Calculated properties

Be2SnSiSb3As (P1) was studied in LDA (remark: doubtful: it includes the strain energy of another functional's geometry), where its E_mix (ref. Be2SnSiAs4 and Be2SnSiSb4, both I-4) equals 13.54 meV per atom.